Simulation summary

compound & system & method & remark & result \\
\hline
amorphous Ga-Zn oxide (Ga:Zn = 1:5) & hydroxyl's H at interstitial H (charge -1; with two electrons trapped on metals) & DFT (r2SCAN) & such values missed their lab check, which had only other elements; a learned potential made the glass; some sites may ionize in a larger cell; most sites include a lasting rearrangement of the glass; most sites are probably less stable than at charge +1 & ²H quadrupole coupling e²qQ/h (C_Q), average magnitude over 30 sites 0.243 MHz; lowest absolute value of C_Q(²H) across 30 sites 0.156 MHz; maximum magnitude of the ²H quadrupolar coupling constant C_Q over 30 sites 0.308 MHz; site-to-site variation in the absolute ²H quadrupole coupling constant C_Q (1σ, 30 sites) 0.042 MHz; mean abs(C_Q) for ²H over the 5 sites whose O is coordinated to 1 Ga + 1 Zn 0.241 MHz; mean abs(C_Q) for ²H over the 3 sites whose O is coordinated to 1 Ga + 2 Zn 0.230 MHz \\
In$_2$O$_3$ in the amorphous state & O atom (bonded to 4 In; 3.32 Å from the defect) at two interstitial H from a split H2 (charge 0; as one H on metal and a hydroxyl; the metals nearest to either H are In at 1.9 Å, In at 2.1 Å, In at 2.6 Å, In at 2.6 Å and In at 3.1 Å) & LAK on r²SCAN geometries & such values missed their lab check; a learned potential made the glass; includes a lasting rearrangement of the glass; the sign means little, as η is near 1 & oxygen-17 quadrupolar coupling C_Q 1.69 MHz \\
a-HfO$_2$ on monolayer WSe$_2$ & Hf atom (bonded to 6 O at 2.04 to 2.29 Å; 3.4 Å from the defect's centre; 5.1 Å into the amorphous HfO2 from the interface) at interstitial H (charge +1; 6.7 Å into the amorphous HfO2 from the interface) in a stack & r²SCAN ΔSCF on HSE06+D3(BJ) geometries & atoms' shifts narrowly missed their lab check; one small model of the interface; includes a wider rearrangement of the stack; the frozen core made Hf's shifts 21% too large in test molecules & Hf 4f BE shift vs. the same atom without the defect 0.14 eV \\
amorphous oxide with a metal composition of In:Ga:Zn = 2:3:1 & O atom (bonded to 1 In and 2 Ga; 3.83 Å from the defect) (the lower in coupling of 2 such) at interstitial H (charge +1; as a hydroxyl; nearest metals Ga at 2.5 Å, In at 2.6 Å, In at 2.6 Å, In at 2.8 Å and Zn at 3.2 Å) & HSE06 on r²SCAN geometries & such values missed their lab check; a learned potential made the glass; includes a lasting rearrangement of the glass & oxygen-17 quadrupolar coupling C_Q 4.78 MHz \\
the aqueous equilibrium [Ce(H2O)8]³⁺ + C4H2O4²⁻ ⇌ [Ce(C4H2O4)(H2O)8]⁺ & ligand, in any protonation state: maleate & LC-ωPBE-D3(BJ)/SMD//B3LYP-D4 with no outer waters & the same calculation in ωB97M-V/SMD missed its lab check; the method's mean absolute error on like measurements is 10.4 log units & log stability constant (log₁₀ K) at 25 °C 9.6 \\
Ge vacancy near the interface of a HfO$_2$/SiO$_2$ bilayer on Si$_{0.75}$Ge$_{0.25}$(001) strained to match Si & interface 4 (SiO$_2$ at the lower (001) face of Si$_{0.75}$Ge$_{0.25}$), 7.3 Å into Si$_{0.75}$Ge$_{0.25}$, bonded to 1 Ge + 3 Si & TASK & one site in one model; one charge is only metastable; a nearby site is lower; a lower state of another sort isn't counted; not converged with the cell's size; the same calculation in HSE06 missed its lab check & thermodynamic charge transition level ε(+2/+1) referenced to the Si$_{0.75}$Ge$_{0.25}$ valence band maximum -0.58 eV \\
gas-phase insertion ScCp2Cl + SiCl2 → Sc(SiCl3)Cp2 & - & ωB97X-D3(BJ) & the bond is only partly broken in the product & entropy change of the reaction at 298 K and 1 bar -189.1 J/(mol K); zero-point vibrational energy contribution to the heat of reaction 6.1 kJ mol⁻¹ \\
an O vacancy with added S near the interface of amorphous Al2O3 on amorphous InGaZnO4 & 2.4 Å into the amorphous InGaZnO4 from interface 1 & HISS & one site in one model; the passivant doesn't stay bonded at the defect; includes a wider rearrangement of the stack; an unsure charge correction; the same calculation in HSE06 missed its lab check & (+6/0) charge transition level above the VBM of amorphous InGaZnO$_4$ 2.46 eV \\
a-SiO$_2$ surface at a coverage of 4.1 OH/nm² & band of the C-C stretch of CH3 bonded to C (mixed with the C-C stretch of CH2 bonded to C and Si; one mode per cell) at the reacting site after the step O-H* + Si(nPr)Cl3 → O-Si(nPr)Cl2* + HCl, simulation cell of 1.5 nm² & DFT-PBEsol & not checked against measurements; one small patch, and a learned potential made the glass; the product may have lower forms & absolute IR intensity A per cell (E-field perpendicular to the surface) 0.3 km/mol \\
ZnO:Ti (P6_3mc, N_Ti = 5.9×10²⁰ cm⁻³, substitutional on 1.39% of the Zn sublattice) & neutral dopants on a regular lattice, r2SCAN cell of the dopant-free crystal, SOC off & TASK on r²SCAN geometries & not checked against measurements & folding-corrected band slope dE/dk at the Fermi surface relative to the undoped band's 0.97; spectral weight retained by the unfolded band at E$_F$ 94 %; Ti-projected weight of the band at E$_F$ 3.2 %; replaced-atom character of the undoped band at the Fermi surface 0.6 % \\
4H-SiC & B$_{\mathrm{C}}$-v$_{\mathrm{Si}}$ complex, hk configuration, C(h) and Si(k) sites, total magnetic moment 1 μ_B for q = -2 and 0 μ_B for q = -3 & DFT (r2SCAN) & the same atoms are lower as another defect; this method missed its lab check & (-2/-3) level relative to the valence band maximum 2.30 eV; (-2/-3) level's depth below the conduction band minimum 0.31 eV \\
isolated slab with 6 metal-atom layers built from bulk P21/c Hf$_{0.5}$Zr$_{0.5}$O$_2$ in the (001) orientation & Hf and Zr on alternating planes, 2×1 lateral cell, bare faces, 1 Zn_Hf + 1 V_O in each 53 Å² cell, dopants at the film centre & LDA on r²SCAN+rVV10 geometries & not checked against measurements & energy of solution with wurtzite ZnO as reactant and monoclinic HfO$_2$ as product 1.558 eV per Zn \\